First-principles data

P4/mmm MnPt(110)/P21/c SrNb2O6(010) was studied in r2SCAN+rVV10 with HSE06 band edges (remark: this method failed a lab check: a barrier's change between two metals on one substrate), where its electron barrier height equals 0.65 eV and its hole barrier height equals 3.86 eV.

Within HSE06+SOC, Al0.75Ga0.25As/Al0.25Ga0.75P0.6875Sb0.3125 on GaAs(001) is found to have a conduction-band edge of Al0.25Ga0.75P0.6875Sb0.3125 above that of Al0.75Ga0.25As of 0.041 eV, a valence-band edge of Al0.75Ga0.25As above that of Al0.25Ga0.75P0.6875Sb0.3125 of -0.504 eV, a theoretical band gap Eg of Al0.75Ga0.25As of 1.961 eV and a theoretical band gap Eg of Al0.25Ga0.75P0.6875Sb0.3125 of 1.498 eV.

a film of R-3c Ba3W2O9(01-12) on P42/nmc ZrO2(100) was studied in r2SCAN+rVV10, where its work of separation W_sep equals 0.85 J/m², its minimum interfacial distance equals 2.15 Å and its dipole potential step across the interface equals -0.33 eV.

Within r2SCAN+rVV10, Pnnm RuP2(010) on I-42m NiSi3P4(102) is found to have a work of separation W_sep of 2.37 J/m², a minimum interfacial distance of 2.22 Å and a dipole potential step across the interface of -0.01 eV.

a film of P6/mmm TaB2(10-12) on Im-3m Fe(100) was studied in r2SCAN+rVV10, where its work of separation W_sep equals 4.28 J/m², its minimum interfacial distance equals 2.02 Å and its work function difference (TaB2 minus Fe) equals 0.29 eV.

Within r2SCAN+rVV10, Cmce P(010) on P63mc GaN(11-20) is found to have a work of separation W_sep of 0.48 J/m², a minimum interfacial distance of 1.76 Å and a dipole potential step across the interface of 0.02 eV.

the a-Si0.9Hf0.1O2–GaP interface was studied in r2SCAN with hybrid band edges (remark: a learned potential made the glass; this method failed its lab check), where its conduction band discontinuity (barrier for electrons) equals 2.762 eV and its valence band discontinuity (barrier for holes) equals 4.133 eV.

Within dielectric-dependent PBE0, amorphous Al0.7Lu0.3O0.91N0.39 on GaN (remark: a learned potential made the glass) is found to have a theoretical electronic band gap of the insulating layer of 4.924 eV.

the Mo(110)/Ga2O3(100) (β-gallia structure) interface was studied in r2SCAN+rVV10 (remark: this method failed a lab check: a work of adhesion's change between two substrates), where its work of separation W_sep equals 1.73 J/m², its work of adhesion Wad (at most 2γ_metal) equals 1.73 J/m² and its equilibrium wetting angle θeq equals 119 degrees.

Within r2SCAN+rVV10 with HSE06 band edges, 1L-InSe/1L-MoO3 (remark: unreliable, as it has next to no gap) is found to have a conduction-band edge of InSe above that of MoO3 of 1.677 eV.

Within r2SCAN+rVV10 with HSE06 band edges, Ir(111) on Sr-ended SrZrO3(101) (orthorhombic perovskite structure) is found to have an electron barrier height of 2.32 eV.

Within r2SCAN+rVV10 with HSE06 band edges, I-42d AgAlTe2(101) on top of I-42d AgGaTe2(101), lattice match 2 (remark: not checked against measurements) is found to have a valence-band edge of AgAlTe2 above that of AgGaTe2 of -0.27 eV and a conduction-band edge of AgAlTe2 above that of AgGaTe2 of 0.63 eV.

Within r2SCAN+rVV10 with HSE06 band edges, P42/mnm Bi2MgO6(101) on top of Cmc21 Zn2PN3(100) is found to have a valence-band edge of Bi2MgO6 above that of Zn2PN3 of -1.02 eV and a conduction-band edge of Bi2MgO6 above that of Zn2PN3 of -4.16 eV.

R-3m B6O(01-12) on top of Pmc21 InGaN2(010) [wurtzite (10-10)] was studied in r2SCAN+rVV10 with HSE06 band edges, where its valence-band edge of B6O above that of InGaN2 equals 0.13 eV and its conduction-band edge of B6O above that of InGaN2 equals 1.34 eV.

VH2 on Ge(001) was studied in r²SCAN, where its interfacial energy per unit area (γ_int) equals 1.26 J/m².

crystalline Ta3HfC4 in contact with a-HfO2, with 7 interfacial O atoms per nm² was studied in r²SCAN (remark: a learned potential made the glass; this method failed its lab check), where its effective gate work function φm,eff equals 3.900 eV.